Calculated properties

r²SCAN gives Ca2LaIr in Pnma a Ca 3d projected DOS at the Fermi level (states/eV per Ca atom) of 0.33, a La 5d projected DOS at the Fermi level (states/eV per La atom) of 0.95, a La 4f projected DOS at the Fermi level (states/eV per La atom) of 0.040 and an Ir 5d projected DOS at the Fermi level (states/eV per Ir atom) of 0.19.
r²SCAN gives Ni₂Si in Pmmn, no. 59 a Ni 3d projected DOS at the Fermi level (states/eV per Ni atom) of 0.38 and a Si 3p projected DOS at the Fermi level (states/eV per Si atom) of 0.19.
r²SCAN gives La₄N₃F in Cmmm, no. 65 a La 5d projected DOS at the Fermi level (states/eV per La atom) of 0.53, a La 4f projected DOS at the Fermi level (states/eV per La atom) of 0.080, a N 2p projected DOS at the Fermi level (states/eV per N atom) of 0.059 and a F 2p projected DOS at the Fermi level (states/eV per F atom) of 0.027.
r²SCAN predicts that Y₂Ni₃P₄ in P-4m2, no. 115 has an Y 4d projected DOS at the Fermi level (states/eV per Y atom) of 0.28, a Ni 3d projected DOS at the Fermi level (states/eV per Ni atom) of 0.40 and a P 3p projected DOS at the Fermi level (states/eV per P atom) of 0.20.
r²SCAN predicts that Ca₃Cu₄Si₄ in Immm, no. 71 has a Ca 3d projected DOS at the Fermi level (states/eV per Ca atom) of 0.38, a Cu 3d projected DOS at the Fermi level (states/eV per Cu atom) of 0.18 and a Si 3p projected DOS at the Fermi level (states/eV per Si atom) of 0.65.
r2SCAN+rVV10 predicts that FePd₂Te₆ in C2/m, no. 12 has a Fe 3d projected DOS at the Fermi level (states/eV per Fe atom) of 0.99, a Pd 4d projected DOS at the Fermi level (states/eV per Pd atom) of 0.28, a Te 5s projected DOS at the Fermi level (states/eV per Te atom) of 0.027 and a Te 5p projected DOS at the Fermi level (states/eV per Te atom) of 0.44.
r²SCAN gives SrRh₃Ga₂ in P6/mmm, no. 191 a Sr 4d projected DOS at the Fermi level (states/eV per Sr atom) of 0.17, a Rh 4d projected DOS at the Fermi level (states/eV per Rh atom) of 0.54, a Ga 4s projected DOS at the Fermi level (states/eV per Ga atom) of 0.043 and a Ga 4p projected DOS at the Fermi level (states/eV per Ga atom) of 0.26.
r²SCAN predicts that Na₂ZnGe in Cmcm, no. 63 has a Zn 3d projected DOS at the Fermi level (states/eV per Zn atom) of 0.001, a Ge 4s projected DOS at the Fermi level (states/eV per Ge atom) of 0.003 and a Ge 4p projected DOS at the Fermi level (states/eV per Ge atom) of 0.10.
r²SCAN predicts that Mg₃ZrFe₈ in R3m, no. 160 has a Zr 4d projected DOS at the Fermi level (states/eV per Zr atom) of 0.67 and a Fe 3d projected DOS at the Fermi level (states/eV per Fe atom) of 0.75.
r²SCAN predicts that V₂Ru₅P in Pbam, no. 55 has a V 3d projected DOS at the Fermi level (states/eV per V atom) of 0.33, a Ru 4d projected DOS at the Fermi level (states/eV per Ru atom) of 0.38 and a P 3p projected DOS at the Fermi level (states/eV per P atom) of 0.038.
r²SCAN gives SrPdCuP₂ in I-4m2, no. 119 a Sr 4d projected DOS at the Fermi level (states/eV per Sr atom) of 0.14, a Pd 4d projected DOS at the Fermi level (states/eV per Pd atom) of 0.24, a Cu 3d projected DOS at the Fermi level (states/eV per Cu atom) of 0.10 and a P 3p projected DOS at the Fermi level (states/eV per P atom) of 0.27.
r²SCAN predicts that Y₂CoZn₁₆ in R3m, no. 160 has an Y 4d projected DOS at the Fermi level (states/eV per Y atom) of 0.86, a Co 3d projected DOS at the Fermi level (states/eV per Co atom) of 1.21 and a Zn 3d projected DOS at the Fermi level (states/eV per Zn atom) of 0.008.
r2SCAN+rVV10 gives KTl₃Np₂Te₆ in C2/m, no. 12 a Tl 6s projected DOS at the Fermi level (states/eV per Tl atom) of 0.17, a Tl 6p projected DOS at the Fermi level (states/eV per Tl atom) of 0.026, a Np 6d projected DOS at the Fermi level (states/eV per Np atom) of 0.14, a Np 5f projected DOS at the Fermi level (states/eV per Np atom) of 0.64, a Te 5s projected DOS at the Fermi level (states/eV per Te atom) of 0.006 and a Te 5p projected DOS at the Fermi level (states/eV per Te atom) of 0.34.
r²SCAN gives MgNi₆Al₃ in P2₁/m, no. 11 a Ni 3d projected DOS at the Fermi level (states/eV per Ni atom) of 0.61 and an Al 3p projected DOS at the Fermi level (states/eV per Al atom) of 0.28.
r2SCAN+rVV10 gives SnGe₂Te₃ in Immm, no. 71 a Sn 5s projected DOS at the Fermi level (states/eV per Sn atom) of 0.001, a Sn 5p projected DOS at the Fermi level (states/eV per Sn atom) of 0.006, a Ge 4s projected DOS at the Fermi level (states/eV per Ge atom) of 0.00, a Ge 4p projected DOS at the Fermi level (states/eV per Ge atom) of 0.012, a Te 5s projected DOS at the Fermi level (states/eV per Te atom) of 0.00 and a Te 5p projected DOS at the Fermi level (states/eV per Te atom) of 0.001.
r²SCAN predicts that Ta₄Ir in I4/m, no. 87 has a Ta 5d projected DOS at the Fermi level (states/eV per Ta atom) of 0.48 and an Ir 5d projected DOS at the Fermi level (states/eV per Ir atom) of 0.33.
r²SCAN gives La₃Pd₄Sn₄ in Immm, no. 71 a La 5d projected DOS at the Fermi level (states/eV per La atom) of 0.88, a La 4f projected DOS at the Fermi level (states/eV per La atom) of 0.12, a Pd 4d projected DOS at the Fermi level (states/eV per Pd atom) of 0.18, a Sn 5s projected DOS at the Fermi level (states/eV per Sn atom) of 0.069 and a Sn 5p projected DOS at the Fermi level (states/eV per Sn atom) of 0.42.
r²SCAN predicts that CaLaZn₂ in Fm-3m, no. 225 has a Ca 3d projected DOS at the Fermi level (states/eV per Ca atom) of 0.47, a La 5d projected DOS at the Fermi level (states/eV per La atom) of 1.13, a La 4f projected DOS at the Fermi level (states/eV per La atom) of 0.19 and a Zn 3d projected DOS at the Fermi level (states/eV per Zn atom) of 0.009.
r²SCAN gives Ag4Zn2Ga5 in C2/m an Ag 4d projected DOS at the Fermi level (states/eV per Ag atom) of 0.052, a Zn 3d projected DOS at the Fermi level (states/eV per Zn atom) of 0.008, a Ga 4s projected DOS at the Fermi level (states/eV per Ga atom) of 0.092 and a Ga 4p projected DOS at the Fermi level (states/eV per Ga atom) of 0.32.
r2SCAN+rVV10 gives CaBi₂ in I4₁/amd, no. 141 a Ca 3d projected DOS at the Fermi level (states/eV per Ca atom) of 0.13, a Bi 6s projected DOS at the Fermi level (states/eV per Bi atom) of 0.025 and a Bi 6p projected DOS at the Fermi level (states/eV per Bi atom) of 0.33.
r²SCAN gives Sc4AuSnO in Cmcm a Sc 3d projected DOS at the Fermi level (states/eV per Sc atom) of 0.82, an Au 5d projected DOS at the Fermi level (states/eV per Au atom) of 0.058, a Sn 5s projected DOS at the Fermi level (states/eV per Sn atom) of 0.003, a Sn 5p projected DOS at the Fermi level (states/eV per Sn atom) of 0.093 and an O 2p projected DOS at the Fermi level (states/eV per O atom) of 0.016.
r²SCAN predicts that MnRuSi₂ in Pmma, no. 51 has a Mn 3d projected DOS at the Fermi level (states/eV per Mn atom) of 1.01, a Ru 4d projected DOS at the Fermi level (states/eV per Ru atom) of 0.23 and a Si 3p projected DOS at the Fermi level (states/eV per Si atom) of 0.10.
r²SCAN gives Yb3Ni13B2 in P6/mmm an Yb 5d projected DOS at the Fermi level (states/eV per Yb atom) of 0.24, an Yb 4f projected DOS at the Fermi level (states/eV per Yb atom) of 3.66, a Ni 3d projected DOS at the Fermi level (states/eV per Ni atom) of 0.70 and a B 2p projected DOS at the Fermi level (states/eV per B atom) of 0.21.
r²SCAN gives LaPd₅Ga₂ in Immm, no. 71 a La 5d projected DOS at the Fermi level (states/eV per La atom) of 0.85, a La 4f projected DOS at the Fermi level (states/eV per La atom) of 0.076, a Pd 4d projected DOS at the Fermi level (states/eV per Pd atom) of 0.19, a Ga 4s projected DOS at the Fermi level (states/eV per Ga atom) of 0.061 and a Ga 4p projected DOS at the Fermi level (states/eV per Ga atom) of 0.53.
r²SCAN gives ZrNbC2 in P4/mmm a Zr 4d projected DOS at the Fermi level (states/eV per Zr atom) of 0.28, a Nb 4d projected DOS at the Fermi level (states/eV per Nb atom) of 0.51 and a C 2p projected DOS at the Fermi level (states/eV per C atom) of 0.17.
r²SCAN gives PtCu₃Au₂ in Cmmm, no. 65 a Pt 5d projected DOS at the Fermi level (states/eV per Pt atom) of 0.34, a Cu 3d projected DOS at the Fermi level (states/eV per Cu atom) of 0.12 and an Au 5d projected DOS at the Fermi level (states/eV per Au atom) of 0.072.
r²SCAN predicts that La2RhPd3Si4 in P-4m2 has a La 5d projected DOS at the Fermi level (states/eV per La atom) of 0.69, a La 4f projected DOS at the Fermi level (states/eV per La atom) of 0.068, a Rh 4d projected DOS at the Fermi level (states/eV per Rh atom) of 0.90, a Pd 4d projected DOS at the Fermi level (states/eV per Pd atom) of 0.25 and a Si 3p projected DOS at the Fermi level (states/eV per Si atom) of 0.39.
r²SCAN predicts that CrN in Pmmn, no. 59 has a Cr 3d projected DOS at the Fermi level (states/eV per Cr atom) of 0.59 and a N 2p projected DOS at the Fermi level (states/eV per N atom) of 0.13.
r²SCAN predicts that Y₂Ni₃AuGa₄ in P-4m2, no. 115 has an Y 4d projected DOS at the Fermi level (states/eV per Y atom) of 0.74, a Ni 3d projected DOS at the Fermi level (states/eV per Ni atom) of 0.57, an Au 5d projected DOS at the Fermi level (states/eV per Au atom) of 0.15, a Ga 4s projected DOS at the Fermi level (states/eV per Ga atom) of 0.028 and a Ga 4p projected DOS at the Fermi level (states/eV per Ga atom) of 0.43.
r²SCAN gives NbCo₅Al₄ in P4/mmm, no. 123 a Nb 4d projected DOS at the Fermi level (states/eV per Nb atom) of 0.75, a Co 3d projected DOS at the Fermi level (states/eV per Co atom) of 0.38 and an Al 3p projected DOS at the Fermi level (states/eV per Al atom) of 0.10.
r2SCAN+rVV10 predicts that Cs3Ag2PbBr9 in P-3m1 has an Ag 4d projected DOS at the Fermi level (states/eV per Ag atom) of 0.64, a Pb 6s projected DOS at the Fermi level (states/eV per Pb atom) of 0.21, a Pb 6p projected DOS at the Fermi level (states/eV per Pb atom) of 0.099 and a Br 4p projected DOS at the Fermi level (states/eV per Br atom) of 0.37.
r2SCAN+rVV10 predicts that SrGa₂Bi₂ in P2/m, no. 10 has a Sr 4d projected DOS at the Fermi level (states/eV per Sr atom) of 0.005, a Ga 4s projected DOS at the Fermi level (states/eV per Ga atom) of 0.002, a Ga 4p projected DOS at the Fermi level (states/eV per Ga atom) of 0.003, a Bi 6s projected DOS at the Fermi level (states/eV per Bi atom) of 0.001 and a Bi 6p projected DOS at the Fermi level (states/eV per Bi atom) of 0.013.